Calculated properties

We ran rev-vdW-DF2 on (CH3)2NNH2 on Rh(111) with 6.0 preadsorbed N atoms per nm² (simulation cell of 1.01 nm² in the surface plane) (remark: the layer has a lower arrangement that the search missed) and found that its total net Bader charge summed over the adsorbate atoms is 0.37 e, its adsorption-induced work function change is -1.68 eV and its highest harmonic vibrational frequency of the adsorbate is 3350 cm⁻¹.
When a Cr atom occupying an Al lattice site (Cr_{Al}) in aluminum nitride (AlN) (most stable geometry for each charge state) is calculated with DD-r2SCAN (remark: not checked against measurements), the min eig(Pij), elastic dipole tensor, q = +1, EF − E_VBM = 0 (positive for expansion) is -2.0 eV, the intermediate principal value of the elastic dipole tensor (positive = expansive) for charge state +1, Fermi level at the VBM is -2.0 eV and the largest principal value of the elastic dipole tensor in charge state +1 with the Fermi level at the VBM (positive for lattice expansion) is 5.8 eV.
We ran harmonic transition-state theory on rev-vdW-DF2 on the transfer of one bromine atom from adsorbed MoNBr to the Mo/N-terminated β-Mo2N(001) surface to leave adsorbed MoN (remark: this method missed its lab check on barriers; the saddle has no imaginary mode on a rigid slab) and found that its log₁₀ of the forward rate constant kf (s⁻¹) at 200 °C is 5.8, its log₁₀ of the forward rate constant kf (s⁻¹) at 300 °C is 7.0, its log₁₀ of the forward rate constant kf (s⁻¹) at 400 °C is 7.9 and its log10(k_rev/s⁻¹) at 300 °C, per site at unit coverages is 10.2.
When a gain peak (mostly the Si-H stretch of SiH bonded to Ge and two Si) in the infrared difference spectrum (after less before, reacting groups only, field normal to the surface, 20 cm-1 line width) of the step Si2H6(g) → Si2H5* + H* (at the two atoms of one dimer (bare Si and bare Ge)) on silicon (001) (clean, 2x1 reconstruction) (lateral cell size 2.4 nm²) is calculated with r2SCAN+rVV10 (remark: not checked against measurements; this method's intensities are noisy on Si and Ge, and weak ones by twofold or more; the product may have lower forms), the IR band strength gained per cell, quoted for a single line with the same peak height is 9.9 km/mol.
We ran rev-vdW-DF2//r2SCAN+rVV10 on the reaction Hf(OtBu)4 → Hf(OtBu)3* + OtBu* (Hf(OtBu)4 = tetrakis(tert-butoxo)hafnium) at a full inhibitor layer of 3-hexyne (bound by hexyne → C6H9* + ½ H2; 2.7 per nm²), less one molecule per cell, on bare Cu(111) (1.48 nm² cell) (remark: not checked against measurements; the inhibitors move aside, over an unknown barrier) and found that its TS energy relative to separated reactants is 1.47 eV, its transition-state energy relative to the adsorbed state is 2.34 eV, its ETS(inhibited) − ETS(uninhibited), each at its best site is 1.82 eV and its ΔEr for forming the adsorbed products from the non-interacting reactants is 0.41 eV.
We ran HSE06 hybrid DFT on hafnium on the indium site with added hydrogen near the interface of a-HfO2 on a-In2O3 (in the amorphous In2O3, 3.0 Å away from interface 1) (remark: one site in one model; one charge is only metastable; the glass itself may hold the carrier; includes a wider rearrangement of the stack; this method missed its lab check) and found that its (+4/+3) charge transition level above the VBM of amorphous In2O3 is 2.29 eV.
We ran ωB97X-D3(BJ) on gaseous MoCp2F2⁺ (doublet, cation of: bis(cyclopentadienyl)difluoromolybdenum) and found that its shortest Mo–C bond length (central atom to ligand) is 2.287 Å, its center-to-ligand d_max(Mo–C) is 2.366 Å, its Mo–F distance (center to ligand) is 1.909 Å, its angle at Mo between the Cp ring centers is 135 °, its smallest Cp(centroid)–Mo–F angle is 106 ° and its largest Cp(centroid)–Mo–F angle is 107 °.
We ran r2SCAN meta-GGA on wurtzite GaN with Be on 12.5% of the cation sites and Ti on 12.5% of the cation sites (stress-free, one quasi-random Ga36Be6Ti6N48 cell, single domain) (remark: not checked against measurements) and found that its piezoelectric stress constant e33 is 0.95 C m⁻², its piezoelectric stress constant e31 is -0.34 C m⁻², its piezoelectric stress constant e15 is -0.16 C m⁻² and its e31,f is -0.65 C m⁻².